Crystal, Space group, Case, Functional, Double donor level (+1/+2) above E_v [eV], Double donor level (+1/+2) below E_c [eV], Donor level (0/+1) above E_v [eV], Donor ionization energy (0/+1) [eV], Transition level (-2/0) above E_v [eV], Transition level (-2/0) below E_c [eV]
monoclinic HfO2, P21/c, oxygen interstitial, HSE06, 0.83, 4.89, 0.94, 4.77, 2.49, 3.23